{"compound": "MnCuFeGe3", "space_group": "Imma", "method": "SOGGA", "remark": "doubtful: it includes the strain energy of another functional's geometry", "ΔH_mix relative to Mn2FeGe3 (Cmmm) and Cu2FeGe3 (Cmmm) [meV atom⁻¹]": 37.25}